compound	space group	case	method	result
HgKRbSb	P-6m2	-	SevenNet-l3i5 (machine-learned potential)	elastic stiffness coefficient c44 6.69 GPa; Poisson's ratio from the Hill-averaged bulk and shear moduli 0.361; longitudinal sound velocity vl (polycrystalline) 2.088 km s⁻¹; speed of sound (shear waves, polycrystal) 0.972 km s⁻¹; elastic-constant Debye temperature TD 96.04 K
GeSi8C	R3m	-1.5% uniaxial strain along [11-20]	r2SCAN	average DOS within approximately ±0.2 eV of the Fermi level 0.045 states/eV per atom; strain energy 2.063 meV/atom; uniaxial normal stress (compression negative) -2.408 GPa
ZnHg2SSe2	P3m1	at 1.5 GPa	r2SCAN	change in cell volume -1.911 %
Sn2TaZrSe8	P2/m	-	LDA	average DOS within approximately ±0.4 eV of the Fermi level 0.310 states/eV per atom
GaHf4S8	F-43m	in the Ti4GaS8 lattice	PBEsol	calculated band gap 0.0 eV
SrCsH3	Pm-3m	in the CsCaH3 lattice	r2SCAN	hole eff. mass (directional harmonic avg.) 0.673 m_e
BiZn2Pd8	C2/m	-	PET-OMat-S (machine-learned potential)	volume 16 Å3/atom
WMoRuCu	Pmm2	-	r2SCAN	volume 14 Å3/atom